1. the aqueous cleavage of the Si-Si bond of Si(OH)3-Si(SiH3)3 (a cluster model of silicon) by F⁻, 3 further explicit waters, etchant at 1 mol/L, associative path: ωB97M-V/SMD//B3LYP-D4 (remark: this method missed its lab check) electronic energy of the reactant complex relative to the separated reactants -61.3 kJ/mol, electronic energy of the first transition state relative to the separated reactants (Si-F forms) -43.1 kJ/mol, electronic energy of the first intermediate relative to the separated reactants (adduct) -61.1 kJ/mol, electronic energy of the second intermediate relative to the separated reactants (with the bond broken and a new group on the center) -91.2 kJ/mol, electronic energy of the third transition state relative to the separated reactants (H transfer) -51.1 kJ/mol, electronic energy of the product complex relative to the separated reactants -138.1 kJ/mol
2. reaction Ge(GeH<sub>3</sub>)(OH)<sub>2</sub>-GeH<sub>3</sub> + HF<sub>2</sub>⁻ (Ge-Ge cleavage, aqueous, Ge cluster model), 3 additional explicit H₂O, etchant at 1 mol L⁻¹, associative reaction path: ωB97M-V/SMD//B3LYP-D4 (remark: this method missed its lab check) electronic energy of the reactant complex relative to the separated reactants -48.8 kJ/mol, electronic energy of the first intermediate relative to the separated reactants (adduct) -24.3 kJ/mol, electronic energy of the second transition state relative to the separated reactants (Ge-Ge breaks) 45.8 kJ/mol, electronic energy of the second intermediate relative to the separated reactants (with the bond broken and a new group on the center) 43.9 kJ/mol, electronic energy of the third transition state relative to the separated reactants (H transfer) 55.7 kJ/mol